DFT results

Task: estimate the r²SCAN result for Ti₈CuSb₂ in C2/m, monoclinic.
Answer: mean Bader basin volume V_Bader of Ti 14.3 Å3, mean Bader basin volume V_Bader of Cu 19.2 Å3 and mean Bader basin volume V_Bader of Sb 28.1 Å3

Q: What does r²SCAN give for Ta4GaSi in P4/mcc?
A: The mean Bader basin volume V_Bader of Ta is 16.5 Å3, the mean Bader basin volume V_Bader of Ga is 16.3 Å3 and the mean Bader basin volume V_Bader of Si is 16.0 Å3.

Q: What does r²SCAN give for Sc₆Ge₂AsTe₃ in C2/m, monoclinic?
A: The mean Bader basin volume V_Bader of Sc is 11.9 Å3, the mean Bader basin volume V_Bader of Ge is 32.1 Å3, the mean Bader basin volume V_Bader of As is 31.6 Å3 and the mean Bader basin volume V_Bader of Te is 37.2 Å3.

Task: estimate the r²SCAN result for Na₃Sc₂(BO₃)₃ in R-3c, rhombohedral.
Answer: mean Bader basin volume V_Bader of Na 9.0 Å3, mean Bader basin volume V_Bader of Sc 8.4 Å3, mean Bader basin volume V_Bader of B 1.7 Å3 and mean Bader basin volume V_Bader of O 16.9 Å3

Task: estimate the r²SCAN result for BiMgPtO6 in P42nm.
Answer: mean Bader basin volume V_Bader of Bi 13.1 Å3, mean Bader basin volume V_Bader of Mg 4.6 Å3, mean Bader basin volume V_Bader of Pt 11.7 Å3 and mean Bader basin volume V_Bader of O 12.8 Å3

Q: What does r²SCAN+U give for Bi₃MoO₇ in C2, monoclinic?
A: The mean Bader basin volume V_Bader of Bi is 18.5 Å3, the mean Bader basin volume V_Bader of Mo is 9.8 Å3 and the mean Bader basin volume V_Bader of O is 14.0 Å3.

Task: estimate the r²SCAN result for Pd₄Au₄Sn in I4/mmm, tetragonal.
Answer: mean Bader basin volume V_Bader of Pd 15.9 Å3, mean Bader basin volume V_Bader of Au 17.8 Å3 and mean Bader basin volume V_Bader of Sn 15.3 Å3

Q: What does r²SCAN give for Ca2LaNi4Al2 in C2/m?
A: The mean Bader basin volume V_Bader of Ca is 14.3 Å3, the mean Bader basin volume V_Bader of La is 23.6 Å3, the mean Bader basin volume V_Bader of Ni is 22.8 Å3 and the mean Bader basin volume V_Bader of Al is 14.0 Å3.

Q: What does r²SCAN give for MgCu₆Al₈ in R-3, rhombohedral?
A: The mean Bader basin volume V_Bader of Mg is 5.6 Å3, the mean Bader basin volume V_Bader of Cu is 22.7 Å3 and the mean Bader basin volume V_Bader of Al is 10.0 Å3.

Q: What does r²SCAN give for Y₂ScRhPd₂Sn₃ in Amm2, orthorhombic?
A: The mean Bader basin volume V_Bader of Y is 15.3 Å3, the mean Bader basin volume V_Bader of Sc is 11.9 Å3, the mean Bader basin volume V_Bader of Rh is 21.0 Å3, the mean Bader basin volume V_Bader of Pd is 25.3 Å3 and the mean Bader basin volume V_Bader of Sn is 24.0 Å3.

Q: What does r²SCAN give for RaSc₂F₈ in C2/m, monoclinic?
A: The mean Bader basin volume V_Bader of Ra is 24.5 Å3, the mean Bader basin volume V_Bader of Sc is 8.2 Å3 and the mean Bader basin volume V_Bader of F is 12.4 Å3.

Task: estimate the r²SCAN+rVV10 result for RaPtCl₅ in C2/c, monoclinic.
Answer: mean Bader basin volume V_Bader of Ra 30.6 Å3, mean Bader basin volume V_Bader of Pt 15.9 Å3 and mean Bader basin volume V_Bader of Cl 26.6 Å3

Q: What does r²SCAN give for Y3Si2O6Cl5 in C2/m?
A: The mean Bader basin volume V_Bader of Y is 13.4 Å3, the mean Bader basin volume V_Bader of Si is 2.7 Å3, the mean Bader basin volume V_Bader of O is 16.2 Å3 and the mean Bader basin volume V_Bader of Cl is 32.3 Å3.

Q: What does r²SCAN give for Mg₂Zn₄Ga₃ in P-1, triclinic?
A: The mean Bader basin volume V_Bader of Mg is 6.8 Å3, the mean Bader basin volume V_Bader of Zn is 18.0 Å3 and the mean Bader basin volume V_Bader of Ga is 22.0 Å3.

Task: estimate the r²SCAN result for WMn5 in F-43m.
Answer: mean Bader basin volume V_Bader of W 17.9 Å3 and mean Bader basin volume V_Bader of Mn 11.8 Å3

Q: What does r²SCAN give for CaSc₂Pd₄Ga in R-3m, rhombohedral?
A: The mean Bader basin volume V_Bader of Ca is 12.8 Å3, the mean Bader basin volume V_Bader of Sc is 11.0 Å3, the mean Bader basin volume V_Bader of Pd is 23.7 Å3 and the mean Bader basin volume V_Bader of Ga is 14.4 Å3.